First-principles data

hydroxylated monoclinic HfO2(-111), with 2.3 terminal OH and 2.3 bridging OH per nm², after replacing 4.6 OH per nm² by Br, reaction OH(surface) + HBr(g) → Br(surface) + H2O(g), 1.31 nm² cell; rev-vdW-DF2//r²SCAN+rVV10 (remark: not checked against measurements); mean energy of reaction for building up this coverage from zero -0.24 eV; mean energy change of the reaction on going from 3.1 nm⁻² to this coverage 0.06 eV
Si(111), Cl-capped at every top Si atom, with F in place of 0.9 Cl per nm², reaction Cl(surface) + 1/2 F2(g) → F(surface) + 1/2 Cl2(g), 1.15 nm² surface cell; HSE06//r²SCAN+rVV10 (remark: r2SCAN+rVV10 missed its lab check on metals); mean energy of reaction for building up this coverage from zero -2.17 eV
initially clean wurtzite ZnO(10$\bar{1}$0) surface after adsorption of 0.7 HF molecules per nm², reaction HF(g) → HF(surface, split or whole), 1.34 nm² surface cell; r²SCAN+rVV10 (remark: not checked against measurements); mean energy of reaction for building up this coverage from zero -1.54 eV
initially bare AlN(10-10), after adsorbing 13.0 Cl per nm², reaction HCl(g) → Cl(surface) + 1/2 H2(g), 0.93 nm² cell; rev-vdW-DF2//r²SCAN+rVV10 (remark: not checked against measurements; a rebuilt layer, which a real surface needn't reach); mean energy of reaction for building up this coverage from zero -0.32 eV